| Crystal | Symmetry | System | Theory | Result |
|---|---|---|---|---|
| LaYO3 | P3m1 | (11-20) surface, 5.7 Å film | PET-OMat-S (machine-learned potential) | surface energy σ 1.11 J m⁻² |
| Mo3 Si8 W1 | Immm, no. 71 | (010) surface, film thickness 3.9 Å | rSCAN | density of electronic states g(E) within roughly 0.2 eV on either side of the Fermi level 1.072 states/eV per atom |
| N2 Sc1 Y1 | P4/mmm, no. 123 | neutral native Sc interstitial, supercell size: 32 atoms | DFT (PBEsol) | maximum change in position of a host atom 0.559 angstrom |
| D022 VAl3 | - | - | DFT (PBE) | average electron speed at the Fermi level 2.127 10⁵ m/s |